Calculated properties

1. ZrMoMgC (P63mc): GGA-PBEsol DOS near E$_F$ (about ±0.4 eV) 0.706 states/eV per atom, highest Γ-point phonon frequency of the simulation cell 645.4 cm-1
2. NbMo2Ru3 (P-6m2): GGA-PBEsol DOS near E$_F$ (about ±0.4 eV) 0.997 states/eV per atom
3. CoIn$_2$ (#140): GGA-PBEsol DOS near E$_F$ (about ±0.4 eV) 0.727 states/eV per atom, VRH shear modulus G 46.84 GPa, Hill-averaged Young's modulus 108.5 GPa, single-crystal elastic constant C11 135.8 GPa, single-crystal elastic constant C12 63.44 GPa, single-crystal elastic constant C13 10.86 GPa
4. Au$_3$GaTe$_2$Se$_2$ (#42), 1 + 1 superlattice: r²SCAN+D4 DOS near E$_F$ (about ±0.4 eV) 0.451 states/eV per atom